DFT results

Sr₂Ir₄SnGe₃ (P4̄m2, #115) / r2SCAN meta-GGA / reflectivity for light of wavelength 450 nm: 50 % / reflectivity for light of wavelength 550 nm: 51 % / reflectivity for light of wavelength 633 nm: 57 % / reflectivity for light of wavelength 650 nm: 59 %
Cu3Co4O12 (Im-3) / r²SCAN+U / reflectivity for light of wavelength 450 nm: 34 % / reflectivity for light of wavelength 550 nm: 35 % / reflectivity for light of wavelength 633 nm: 34 % / reflectivity for light of wavelength 650 nm: 34 %